DFT results

Q: What does LAK on r2SCAN geometries give for an O atom (bonded to 1 In and 3 Zn; 3.30 Å from the defect) at an O vacancy (charge 0; the missing O was bonded to 4 Zn; nearest metals Zn at 1.5 Å, Zn at 1.9 Å, Zn at 2.2 Å, Zn at 2.3 Å and Zn at 3.3 Å) in amorphous InZnO_x (In/Zn = 1/3) (remark: such values missed their lab check; a learned potential made the glass; includes a lasting rearrangement of the glass)?
A: The electric quadrupole coupling constant C_Q of the O-17 nucleus is -2.18 MHz.

Task: estimate the r2SCAN meta-GGA result for N trapped at a vacancy in Ru in P63/mmc (N next to 3 Ru, including the vacancy's formation, N taken from N2 gas) (remark: not checked against measurements).
Answer: solution energy without ZPE correction 3.40 eV and ZPE-corrected solution energy 3.41 eV

Q: What does HSE06 on r2SCAN geometries give for the recoil ejection of Cl from the surface of chlorinated monoclinic HfO2(-111), with 2.3 terminal Cl and 6.9 bridging Cl per nm² (kick along the outward normal to the Cl atom, which has 1 Cl-Hf bond to the surface and is outermost, 1.31 nm² cell at 0 K) (remark: not checked against measurements)?
A: The unrelaxed removal energy of neutral Cl (all atoms fixed) is 5.23 eV.

Q: What does r2SCAN+rVV10//rev-vdW-DF2 give for the reaction Ir(Me-amd)* → Ir* + Me-amd* on Ir(111) (Me-amd: N,N'-dimethylacetamidinate) (remark: the same calculation in rev-vdW-DF2 missed its lab check)?
A: The forward activation barrier from the adsorbed reactant is 0.55 eV.

Task: estimate the PBEsol (partly with r2SCAN force constants) + T-matrix and Boltzmann transport result for Si on Ga's site in alpha-Ga2O3 in R-3c (charge +1, no free-carrier scattering, 1e20 defects/cm³, averaged over directions) (remark: the same calculation in r2SCAN missed its lab check on dopants that give free carriers; the defect's scattering is probably a little low).
Answer: phonon thermal conductivity degradation (T = 300 K) 5.2 % and extra thermal resistivity at T = 300 K 3.6 m K/kW

Q: What does DD-PBE0 on HSE06 geometries give for Cu_{C} in C in No. 227 (charge +1, spin 1, about C3v symmetry, nucleus: C with 3 C at 1.49 to 1.52 Å and 1 Cu at 1.79 Å, 1.79 Å from the atom with the most spin, mean of 3 alike)?
A: The ¹³C Fermi contact term a is 25.0 MHz, the ¹³C anisotropic hyperfine parameter b (A∥ = a + 2b) is 21.6 MHz and the integrated spin magnetization in the atom's Voronoi volume is 0.346 electrons.

Q: What does DLPNO-CCSD(T)/CBS//B3LYP-D4 plus ωB97M-V/SMD solvation give for Si-O bond breaking by H2O, with assistance from NH3, in the water-solvated SiF3-OSiH3 cluster model of SiO2 (3 additional explicit water molecules, 1 M etchant, associative mechanism) (remark: this method missed its lab check; the change with temperature is unreliable)?
A: The decadic logarithm of the Eyring–Polanyi rate per bond in s⁻¹ at 80 °C with etchant at 1 mol dm⁻³ is 1.5.

Task: estimate the rev-vdW-DF2 result for H2 on the bare molybdenum (110) surface (molecular adsorption, coverage 0.89 nm⁻²) (remark: at best metastable, as a reacted form is lower in r2SCAN+rVV10).
Answer: min. d(H–Mo), adsorbate H to surface Mo 1.91 Å

Q: What does rev-vdW-DF2 give for Pd9Si2 in No. 62?
A: The nearest-neighbor Pd-Pd distance is 2.734 Å and the shortest Pd-Si interatomic distance is 2.350 Å.

Q: What does PBEsol (partly with r2SCAN force constants) + T-matrix and Boltzmann transport give for P_{Ga} in zinc-blende GaSb (neutral defects, 1 × 10²⁰ cm⁻³, 300 K, RTA) (remark: the same calculation in r2SCAN missed its lab check; rough, as its electronic state depends on the k-points; the host's gap nearly or wholly closes in this functional; the force constants are rough)?
A: The phonon frequency at 50% cumulative lattice thermal conductivity is 1.4 THz and the phonon MFP at 50% thermal conductivity accumulation is 68 nm.

Q: What does rev-vdW-DF2//r2SCAN+rVV10 give for the reaction 1/2 H2(g) → H(surface) on initially bare Ge(100), with buckled dimers (p(2×2)), after adsorbing 9.4 H per nm² (1.28 nm² cell) (remark: r2SCAN+rVV10 missed its lab check on metals; a rebuilt layer, which a real surface needn't reach)?
A: The average reaction energy from zero to this coverage is -0.28 eV and the avg. reaction energy, initial coverage 7.8 nm⁻², final coverage as stated is 0.04 eV.

Q: What does PBE0-D3(BJ)/SMD//B3LYP-D4 give for the aqueous Si(OH)3-OSiF3 + F⁻ reaction (Si–O cleavage, SiO2 cluster model) (3 additional explicit water molecules, 1 M etchant, associative mechanism) (remark: this method missed its lab check)?
A: The G_rel of the reactant complex (RC) at 25 °C, with the infinitely separated reactants set to zero is 0.2 kJ/mol, the Gibbs free energy of the first transition state (Si-F bond formation) relative to the separated reactants at 25 °C is 29.8 kJ/mol, the relative Gibbs energy of the intermediate adduct (25 °C, separated reactants taken as zero) is 5.1 kJ/mol, the Gibbs energy at 25 °C of the second transition state, where the silicon–oxygen bond breaks, referenced to infinitely separated reactants is 28.0 kJ/mol and the ΔG_PC relative to isolated reactants (T = 25 °C) is -15.8 kJ/mol.

Task: estimate the HSE06 ΔSCF on r2SCAN+rVV10 geometries result for a surface O atom (bonded to H, Ga and In; donating an H bond to O; 0.3 Å below the adsorbate-free surface's top heavy atom) beside reacted HCl (split into Cl (on Zn) and H (on O)) on bare amorphous InGaZnO4 (coverage 0.86 per nm²) (remark: its lab check passed, but had no case like this; one small patch, and a learned potential made the glass; other products may be lower).
Answer: E_B(O 1s) (adsorbate-free surface E_vac = 0, calibrated to one experimental line) 538.39 eV and O 1s CLS relative to the substrate component 2.34 eV

Task: estimate the r2SCAN with semicore states result for an In atom (bonded to 6 O at 2.09 to 2.38 Å) in amorphous In-Ga-Zn oxide (In:Ga:Zn = 2:2:1) (defect-free, quenched sample 4) (remark: such values missed their lab check, which had only other elements; a learned potential made the glass).
Answer: ¹¹⁵In NMR quadrupolar coupling parameter C_Q -202 MHz

Task: estimate the HSE06 hybrid DFT result for Zn_{Al} in alpha-Al2O3 in No. 167 (charge +1, spin 1, about C3 symmetry, nucleus: Zn with 6 O at 1.93 to 2.08 Å, part of the defect, 2.08 Å from the atom with the most spin) (remark: the isotropic part lacks core polarization).
Answer: isotropic hyperfine coupling constant of ⁶⁷Zn -66.7 MHz and ⁶⁷Zn dipolar hyperfine coupling T (A∥ = a_iso + 2T) -0.41 MHz

Task: estimate the PBE0-D3(BJ)//ωB97X-D3(BJ) result for the dissociative attachment process e + SiH2Cl2 → H + SiHCl2⁻ in the gas phase (remark: not checked against measurements).
Answer: E_th (thermochemical, 0 K) 1.45 eV